Calculated properties

TlAu(CN)4 (C2/m) (gap: HSE06, wavelength: 589, thickness: 500) was studied in r2SCAN with independent particles and HSE06's gap, at 589 nm, where its refractive index at 589 nm (for photon energies below the direct gap) equals 1.79 and its birefringence Δn at 589 nm for a photon energy below the direct gap equals 0.316. BaS2 (barium disulfide) (I4/mcm) (gap: HSE06, wavelength: 589, thickness: 500) was studied in r2SCAN with independent particles and HSE06's gap, at 589 nm, where its refractive index at 589 nm (for photon energies below the direct gap) equals 2.32 and its birefringence Δn at 589 nm for a photon energy below the direct gap equals 0.195. Ba2CdI3Br3 (P31m) (gap: HSE06, wavelength: 589, thickness: 500) was studied in r2SCAN+rVV10 with independent particles and HSE06's gap, at 589 nm, where its refractive index at 589 nm (for photon energies below the direct gap) equals 2.18 and its birefringence Δn at 589 nm for a photon energy below the direct gap equals 0.102. Within r2SCAN with independent particles and HSE06's gap, at 589 nm, Li2BAsO4 (Cc) (gap: HSE06, wavelength: 589, thickness: 500) is found to have a refractive index at 589 nm (for photon energies below the direct gap) of 1.63 and a birefringence Δn at 589 nm for a photon energy below the direct gap of 0.109. LiVO3 (lithium metavanadate) (R3c) (gap: own, wavelength: 589, thickness: 500) was studied in r2SCAN+rVV10 with independent particles and r2SCAN+rVV10's gap, at 589 nm, where its refractive index at 589 nm (for photon energies below the direct gap) equals 2.85 and its birefringence Δn at 589 nm for a photon energy below the direct gap equals 0.492. Th(CN2)2 (I4/mmm) (gap: own, wavelength: 589, thickness: 500) was studied in r2SCAN with independent particles and r2SCAN's gap, at 589 nm, where its refractive index at 589 nm (for photon energies below the direct gap) equals 2.37 and its birefringence Δn at 589 nm for a photon energy below the direct gap equals 1.051. AgInHfBr6 (R3) (gap: HSE06, wavelength: 589, thickness: 500) was studied in r2SCAN with independent particles and HSE06's gap, at 589 nm, where its refractive index at 589 nm (for photon energies below the direct gap) equals 2.30 and its birefringence Δn at 589 nm for a photon energy below the direct gap equals 0.213. Within r2SCAN with independent particles and r2SCAN's gap, at 589 nm, Li2MgGeS4 (P-42m) (gap: own, wavelength: 589, thickness: 500) is found to have a refractive index at 589 nm (for photon energies below the direct gap) of 1.95 and a birefringence Δn at 589 nm for a photon energy below the direct gap of 0.054.